First-principles data

LaY2Ga6 (space group P-31m, No. 162), Al_Ga, 1-in-18 replacement
functional: r²SCAN
substitution energy: 0.4 eV

Ru2CoNiAl4 (space group I4/mmm, No. 139), (100) slab, film thickness 10.4 Å
functional: TM
density of states within about 0.2 eV of the Fermi level: 0.625 states/eV per atom

K3NaH4S4 (space group P1, No. 1)
functional: G0W0+BSE
median energy of the optical transitions: 8.537 eV

Hg2Zn5S4Se3 (space group Cm, No. 8), neutral V_S (site 2 of 4), relative to the pure elements, supercell of 42 atoms
functional: r²SCAN+D4+SOC
remark: doubtful: it includes the strain energy of another functional's geometry
formation energy: 4.3 eV

LiCu3ZrSe4 (space group P-43m, No. 215)
functional: SevenNet-0 (machine-learned potential)
bulk modulus: 44 GPa

ScBi2Se3SCl (space group Cm, No. 8)
functional: PBEsol
mean electron effective mass: 0.21 electron masses

Zr4GaGeC2 (space group P-6m2, No. 187), neutral Zr_i, 32 atoms/cell
functional: HSE06
density of states within about 0.4 eV of the Fermi level: 0.315 states/eV per atom

Y2Cu2Ga (space group C2/m, No. 12), neutral Ga_Y, 35 atoms/cell
functional: r²SCAN
mean outward shift of the defect site's first shell of neighbours: -0.069 Å
largest shift of a host atom: 0.286 Å

YScPt2 (space group Fm-3m, No. 225)
functional: r²SCAN+SOC
volume: 19 Å³ per atom

delafossite CuInO2 (space group R-3m, No. 166)
functional: DSH
computed widest gap near the Fermi level: 2.252 eV
computed gap between filled and empty levels: 2.252 eV

rubidium lithium chromium bromide (Rb₂LiCrBr₆) (space group P-3m1), rubidium-site potassium, substituted fraction x = 1/6
functional: HSE06
computed widest gap near the Fermi level: 3.045 eV
computed gap between filled and empty levels: 3.045 eV
net spin moment of the cell: 9 μB
largest spin moment on one atom: 3.029 μB

Ge2Mg2S3Te (space group Cm, No. 8)
functional: mBJ
median energy of the optical transitions: 3.942 eV